Computed values

Within HSE06, Pb2Cd2SnS5 in I4mm (-0.5% biaxial strain in the (110) plane) is found to have a volume of 24.0 Å³/atom.
ScNb2O6 in P21/c was studied in MACE-MPA-0 (machine-learned potential), where its shear modulus (Hill average) equals 69.19 GPa, its Young's modulus (Hill average) equals 180.3 GPa, its Poisson's ratio (Hill average) equals 0.303, its longitudinal speed of sound in a polycrystal equals 7.097 km/s, its transverse speed of sound in a polycrystal equals 3.771 km/s and its elastic Debye temperature equals 542.1 K.
YbAu₂ in Fd3̄m was studied in PET-OMat-S (machine-learned potential), where its shear modulus (Hill average) equals 15.94 GPa, its Young's modulus (Hill average) equals 45.60 GPa, its elastic constant C11 equals 125.1 GPa, its elastic constant C12 equals 102.2 GPa, its elastic constant C44 equals 19.90 GPa and its Poisson's ratio (Hill average) equals 0.431.
Ni₃In in Pm3̄m (+1.5% [001]/[110] shear strain) was studied in PBEsol+DMFT, where its largest lasting moment of a d shell in the paramagnet equals 0.202 μB, its largest instantaneous moment of a d shell equals 1.000 μB and its mass enhancement of the quasiparticles equals 1.903.
Within r²SCAN, BaHfSb2O8 in P-3m1 is found to have a mean electron effective mass of 0.44 m_e.
RuFeNi4 in Pmmm was studied in PBEsol, where its density equals 9.815 g/cm³, its mean distance to the nearest neighbour equals 2.466 Å, its lattice constant a equals 2.514 Å, its lattice constant b equals 3.523 Å, its lattice constant c equals 7.481 Å and its mean distance from the Ni site to its 12 nearest neighbours equals 2.500 Å.
C₆H₄Br₂O₂S in Pc (biaxially strained by -1% in the (001) plane) was studied in r2SCAN+D3(BJ)-ATM, where its mean electron effective mass equals 1.01 m_e.
Within PBEsol+SOC, FeMo in Pm3̄m is found to have a net magnetic moment of 0.91 μB/atom.
Y₂TiN₃ in Cmmm was studied in PBEsol, where its density of states within about 0.4 eV of the Fermi level equals 0.271 states/eV per atom.
Ne in Im3̄m (biaxially strained by +3% in the (001) plane) was studied in revPBE0, where its calculated band gap equals 15.77 eV. Measurements on unstrained Ne (solid) find a band gap of 21.69 eV (ionization to conduction band bottom).
Hf₂RuNiBi₂ in I4̄2d was studied in SevenNet-0 (machine-learned potential), where its elastic constant C44 equals 17.97 GPa, its Poisson's ratio (Hill average) equals 0.412, its longitudinal speed of sound in a polycrystal equals 3.594 km/s, its transverse speed of sound in a polycrystal equals 1.388 km/s and its elastic Debye temperature equals 168.9 K.
Within PBEsol, LaCr₂Si₂ in I4/mmm is found to have a volume of 17.2 Å³/atom.